DFT results

| crystal | space group | system | theory | result | measured |
|---|---|---|---|---|---|
| ScRh3B (scandium rhodium boride) | P3m1, #156 | nonmagnetic calculation | r2SCAN | density 8.65 g/cm³; cohesive energy 5.99 eV/atom; states at Fermi level 0.614 per eV per atom | - |
| PH2Cl | Cmc21, #36 | - | r2SCAN+D4 | density 1.61 g/cm³; energy above competing phases 103 meV/atom | - |
| NHS2O4F2 | P21, #4 | - | r2SCAN+D4 | density 2.33 g/cm³; energy above competing phases 75 meV/atom | - |
| cobalt titanate (CoTiO3) | R-3, #148 | - | r2SCAN+U | density 4.96 g/cm³; energy above competing phases -1 meV/atom | density 4.986 g/cm³ (ilmenite type, 298 K, X-ray diffraction) |
| KLi4BiI2 (potassium lithium bismuth iodide) | R3m, #160 | - | r2SCAN+rVV10 | density 3.60 g/cm³; energy above competing phases 78 meV/atom; cohesive energy 2.60 eV/atom | - |
| CaBeVN3 | Cc | - | r2SCAN | density 3.47 g/cm³; energy above competing phases 39 meV/atom; cohesive energy 5.39 eV/atom | - |
| TlAgTe | P21/m | - | r2SCAN+rVV10 | density 8.82 g/cm³; cohesive energy 2.91 eV/atom | - |
| PrPaO4 (praseodymium protactinium oxide) | I41/amd, #141 | - | r2SCAN | density 8.73 g/cm³; energy above competing phases 29 meV/atom | - |
| TaNiB (tantalum nickel boride) | P-62m, #189 | - | PBE | density 12.49 g/cm³; energy above competing phases 58 meV/atom; cohesive energy 6.95 eV/atom; states at Fermi level 0.31 per eV per atom | - |
| MnWO4 | I41md | - | r2SCAN+U | density 7.17 g/cm³; energy above competing phases 95 meV/atom | MnWO4 (huebnerite, P2/c): density 7.12 g/cm³ |
| lithium iron silicate (Li2FeSiO4) | P21/m, #11 | - | r2SCAN+U | density 3.27 g/cm³; energy above competing phases 109 meV/atom | - |
| La-Co compound LaCo | R-3m, #166 | - | r2SCAN | density 6.75 g/cm³; cohesive energy 4.14 eV/atom; states at Fermi level 0.79 per eV per atom | - |
| zirconia (ZrO2) | P4/nmm, #129 | - | PBE | density 6.38 g/cm³; energy above competing phases 208 meV/atom; cohesive energy 7.36 eV/atom | ZrO2 (monoclinic, P21/c): cohesive energy 7.562 eV per atom (0 K); ZrO2 (phase not stated): density 6.1 g/cm³ (ceramic, approximate value) |
| ZnGa2GeN4 | I-4 | - | r2SCAN+rVV10 | density 6.15 g/cm³; energy above competing phases 18 meV/atom; cohesive energy 4.41 eV/atom | - |
| IrSeI | F-43m, #216 | - | rev-vdW-DF2 | density 8.13 g/cm³; energy above competing phases 57 meV/atom | - |
| Na7NbSiSe8 | P21, #4 | - | r2SCAN | density 3.41 g/cm³; energy above competing phases 4 meV/atom; cohesive energy 3.43 eV/atom | - |
| Rb3Co2O5 (rubidium cobalt oxide) | Pm, #6 | - | r2SCAN+U | density 4.08 g/cm³; energy above competing phases 15 meV/atom | - |
| H7P3O5Cl2 | P1, #1 | - | r2SCAN+D4 | density 1.80 g/cm³; energy above competing phases 80 meV/atom | - |
| YOs3B2 (yttrium osmium boride) | P6/mmm, #191 | - | r2SCAN | density 14.16 g/cm³; cohesive energy 7.18 eV/atom; states at Fermi level 0.469 per eV per atom | - |
| NaCu(CN)2 | P3m1, #156 | - | r2SCAN | density 2.81 g/cm³; energy above competing phases 275 meV/atom; cohesive energy 4.93 eV/atom | - |
| FeTlAs (iron thallium arsenide) | Pmm2, #25 | - | r2SCAN+rVV10 | density 8.65 g/cm³; energy above competing phases 62 meV/atom; cohesive energy 3.47 eV/atom; states at Fermi level 0.36 per eV per atom | - |
| half-Heusler ZrNiGe | F-43m | - | PBE | density 7.22 g/cm³; cohesive energy 5.69 eV/atom | - |
| BiI3-type erbium iodide | - | - | r2SCAN+rVV10 | density 5.48 g/cm³; energy above competing phases -233 meV/atom | density 5.5 g/cm³ (hexagonal, approximate) |
| CoRuP (cobalt ruthenium phosphide) | Pnma, #62 | - | r2SCAN+rVV10 | density 8.46 g/cm³; energy above competing phases 155 meV/atom; cohesive energy 5.43 eV/atom; states at Fermi level 0.35 per eV per atom | - |
| CoOs3As8 (cobalt osmium arsenide) | P2/m, #10 | - | r2SCAN | density 10.21 g/cm³; energy above competing phases 15 meV/atom; cohesive energy 4.60 eV/atom; states at Fermi level 0.10 per eV per atom | - |
| BaZnCrO4 (barium zinc chromium oxide) | P63, #173 | - | PBE | density 4.60 g/cm³; energy above competing phases 91 meV/atom; cohesive energy 4.85 eV/atom | - |
| iron vanadate (FeVO4) | I-4, #82 | - | PBE+U | density 2.01 g/cm³ | FeVO4 (phase not stated): density 3.65 g/cm³ (crystalline phase) |
| α-AgGaO2 | R-3m | - | r2SCAN+rVV10 | density 7.35 g/cm³; cohesive energy 4.44 eV/atom | - |
| IrSn4 | I41/acd | - | PBE | density 9.27 g/cm³; energy above competing phases 7 meV/atom; cohesive energy 4.18 eV/atom; states at Fermi level 0.37 per eV per atom | - |
| rhombohedral strontium uranate | - | - | r2SCAN | density 7.86 g/cm³; cohesive energy 6.55 eV/atom | - |
| Li7N2Cl | R-3m, #166 | - | r2SCAN | density 1.58 g/cm³; energy above competing phases 1 meV/atom; cohesive energy 2.97 eV/atom | - |
| Zn2MnPI3 | Pmmn | - | r2SCAN | density 4.65 g/cm³; energy above competing phases 20 meV/atom; cohesive energy 2.51 eV/atom | - |